First-principles data

[DFT-r2SCAN] monoclinic NiZr₂S₄ in Pm: calculated density = 4.51 g/cc, energy above the convex hull of competing phases = -22 meV per atom, cohesive energy per atom = 5.55 eV per atom
[DFT-PBE] hexagonal HfPdGa in P6̄m2: calculated density = 11.33 g/cc, cohesive energy per atom = 4.91 eV per atom, DOS at the Fermi level = 0.77 per eV per atom
[DFT-r2SCAN] orthorhombic ordered NiSn₀.₂Si₀.₈ in Cmc2₁: energy above the convex hull of competing phases = 36 meV per atom, DOS at the Fermi level = 0.25 per eV per atom
[DFT-PBE] A15 V₃Si in Pm3̄n: net spin moment = 0.00 μ_B/atom
[DFT-PBE] Fe3Zn in Pm-3n: calculated energy gap = 0.00 eV
[DFT-r2SCAN] rhombohedral Sr₃Fe₂O₈ in R3̄m: maximum atomic magnetic moment μ_max = 2.07 μB, saturation magnetic polarisation J_s = 0.00 T, ferromagnetic stabilization energy relative to the lowest competing magnetic order = -7 meV per magnetic atom
[r2SCAN+rVV10] rhombohedral WTe₂ in R3m: calculated E_g (direct) = 1.16 eV
[DFT-r2SCAN] monoclinic LiCaSbO₄ in P2/c: calculated density = 4.20 g/cc, cohesive energy per atom = 4.70 eV per atom
[DFT-PBE] trigonal Mg₇V₂O₉ in P3̄1m: E_f = -2.44 eV per atom
[DFT-r2SCAN] tetragonal Mg₂Cd₂SeS₃ in P4̄m2: calculated E_g (direct) = 2.15 eV
[DFT-PBE] VPt in P4/mmm: shear modulus = 142 GPa, elastic modulus (E) = 357 GPa
[DFT-r2SCAN] rhombohedral Fe₃GaN in R3̄m: maximum atomic magnetic moment μ_max = 2.22 μB, saturation magnetic polarisation J_s = 0.00 T, magnitude of the spin polarization at the Fermi level = 0.0 %, ferromagnetic stabilization energy relative to the lowest competing magnetic order = -14 meV per magnetic atom
[r2SCAN+rVV10] orthorhombic KInBr₂ in Pnma, gap: G0W0, wavelength: 589, thickness: 500: calculated Kane energy E_P of the lowest direct interband transition = 0.97 eV
[HSEsol] Rb2AgIrBr6 in Fm-3m: average volume per atom = 29.0 Å3/atom
[r2SCAN+rVV10] orthorhombic KBa₂Ta₃O₁₀ in Amm2: calculated density = 7.03 g/cc, energy above the convex hull of competing phases = 40 meV per atom, cohesive energy per atom = 6.89 eV per atom
[r2SCAN+U] orthorhombic CaMnBr₄ in Fdd2: maximum atomic magnetic moment μ_max = 4.57 μB, saturation magnetic polarisation J_s = 0.00 T, ferromagnetic stabilization energy relative to the lowest competing magnetic order = -11 meV per magnetic atom